First-principles data

According to r2SCAN, a Ga atom (bonded to 5 O; 4.00 Å from the defect) at interstitial H (charge -1; as a hydroxyl; nearest metals Zn at 2.3 Å, Ga at 2.3 Å, Zn at 2.6 Å, Zn at 2.7 Å and In at 2.7 Å) in amorphous In-Ga-Zn oxide (In:Ga:Zn = 4:2:3) (remark: not checked against measurements; a learned potential made the glass; metals trap two of the electrons, and in HSE06 such forms are almost never as stable as charge +1; without the cell's charged background, about 0.2 eV higher per unit of positive charge; with the core hole its sign may differ) has a ΔEB(Ga 1s, initial state) with respect to the pristine-film Ga average of -0.20 eV and an initial-state Ga 1s core-level shift (CLS) from the same atom's binding energy in the pristine structure of 0.05 eV.
At the LAK on r2SCAN geometries level, a Zn atom (neighbours O at 1.95, 1.95, 1.98 and 2.00 Å; nearest metal Zn at 2.93 Å; 4.25 Å from the defect) at an O vacancy (charge +1; the missing O was bonded to 2 Ga and 2 Zn; nearest metals Ga at 1.6 Å, Zn at 1.9 Å, Zn at 2.4 Å, Ga at 2.4 Å and Zn at 3.5 Å) in amorphous InGaZnO4 (a-InGaZnO4) (remark: not checked against measurements; a learned potential made the glass; the isotropic part lacks core polarization; this form is never the stable one in HSE06) shows a ⁶⁷Zn isotropic hyperfine parameter A_iso of 10.3 MHz, a principal value of A(⁶⁷Zn) with the smallest magnitude of 8.9 MHz, a principal ⁶⁷Zn HFCC (middle in magnitude) of 9.5 MHz and a largest-magnitude principal value of the ⁶⁷Zn hyperfine tensor of 12.4 MHz.
According to HSE06 on r2SCAN+rVV10 geometries, wurtzite AlN with Cr on 25% of the cation sites (stress-free, one quasi-random Al36Cr12N48 cell, uniform polarization reversal through the layered hexagonal structure) (remark: a structure has almost no gap, so the k-mesh may be too coarse; an electronic state is unsure) has a calculated bandgap energy (at the transition state) of 1.61 eV.
At the harmonic transition-state theory on r2SCAN+rVV10//rev-vdW-DF2 level, the bond-breaking step that turns adsorbed SiClI into adsorbed SiCl plus iodine adatom on Ni/Si-terminated NiSi(111) (remark: the same calculation in rev-vdW-DF2 missed its lab check on barriers; the saddle has no imaginary mode on a rigid slab; the surface itself rearranges; the barrier may be too low, as DFT didn't follow the whole path) shows a log10 of the reverse rate constant in s⁻¹ at 300 °C, per site at unit coverages of 5.1.
According to ωB97M-V//ωB97X-D3(BJ), the unimolecular decomposition AlI2⁻ → I⁻ + AlI in vacuum (remark: not checked against measurements) has a D(0 K) of 1.28 eV.
According to PBE0-D3(BJ)//ωB97X-D3(BJ), the gas-phase dissociative electron attachment e⁻ + SiCl3(SH) → SiCl3 + SH⁻ (remark: not checked against measurements) has a thermochemical threshold at 0 K of 1.52 eV.
According to PBEsol, rutile-phase TiO2 ((101) film strained by 25% of its lattice mismatch with MoO2, P1 phase) (remark: not checked against measurements; its symmetry isn't settled) has a lowest Γ-point optical phonon frequency (24-atom cell, no LO-TO splitting) of 13 cm⁻¹ and a highest long-wavelength optical phonon frequency (24-atom cell, no longitudinal-transverse splitting) of 784 cm⁻¹.
At the LDA level, Pca2_1 HfO2:(Y,Si) with 12.5% Y and 6.25% Si on the cation sublattice and 3.12% charge-compensating V_O on the O sublattice (stress-free, one Hf26Y4Si2O62 SQS, homogeneous ferroelectric reversal, oxygen shifting across the cation planes via the Pbcm phase) (remark: not checked against measurements; the polar phase is strongly distorted) shows a ferroelectric switching energy barrier of 171.9 meV per formula unit, an energy of the switched state referenced to the as-built state, dopants staying on the same sites of 30.4 meV per formula unit and a spontaneous polarisation along c, taken as half the switched charge of 74.5 μC cm⁻².
At the r2SCAN+rVV10 level, a free-standing (100) slab of monoclinic (P21/c) ZrO2 with 6 cation layers (adsorbate-free (1 × 2) surface unit cell) (remark: not checked against measurements) shows a surface energy γ (mean of both faces) of 1.95 J/m², an E − E(bulk monoclinic P21/c) of 562.1 meV per cation and an abs. face-to-face vacuum-level offset of 0.00 eV.
At the r2SCAN on r2SCAN+rVV10 geometries level, polar orthorhombic Pca2₁ Hf0.5Zr0.5O2 with Y on an Hf site paired with a vacant O site at the 180° domain wall on (100) (tetragonal displacement pattern reversed, zero shift between polar layers, layered cation ordering alternating along the c axis, defect pair with q = +1 at (0, 0, 0) and (-0.25, -0.25, 0.25) in nonpolar parent coordinates, O site of coordination number 3, areal pair density 1/(51 Å²) on the wall) (remark: not checked against measurements; the wall doesn't stay at some places; the wall slides freely from some places; the wall is held partway through a step, so it depends on the defects' spacing; uncorrected for its images' field, which can attract the wall) shows a defect–wall interaction energy, with attraction counted as positive of 1.116 eV.
According to PBEsol, La/Ta co-doped tetragonal Hf0.5Zr0.5O2 (P42/nmc) with 6.25% La and 6.25% Ta on the cation sites (in-plane lattice fixed to the polar phase's (001) plane at -2% biaxial strain, most stable orientation of this phase, one Hf14Zr14La2Ta2O64 special quasirandom structure) (remark: the same calculation in r2SCAN+rVV10 missed its lab check; functionals disagree widely) has an εr^S (static, mean) of 53.3, a static dielectric constant ε33 along the film normal (fixed strain, 4-fold axis along the normal) of 23.6, a smallest principal value of εr^S (static) of 23.6, an intermediate principal static κ at fixed strain of 64.4 and a largest principal low-frequency dielectric constant, clamped (fixed strain) of 71.9.
At the HISS level, vacant N site near the junction of Si2N2O with the (001) surface of Si (3.2 Å from interface 2 in a-Si2N2O, coordinated by 3 Si) (remark: one site in one model; the same calculation in HSE06 missed its lab check) shows an effective Hubbard correlation energy U of the defect at charge 0 of -0.44 eV.